Simulation summary

[vdW-DF2] Ti2V3Ni (space group R-3m): calculated band gap = 0.00 eV
[DFT-HSE06] Ga4BAs5 (space group I-4m2), +2% uniaxial strain along [100]: calculated smallest direct gap = 1.045 eV, energy relative to the unstrained cell = 3.460 meV/atom, uniaxial stress, positive in tension = 2.619 GPa
[sX-LDA] SnPbGe4S2Te4 (space group Cm): calculated band gap = 0.50 eV
[AM05] Cs2AgCl7 (space group I4/mmm) (remark: doubtful: it includes the strain energy of another functional's geometry): formation energy = -0.94 eV per atom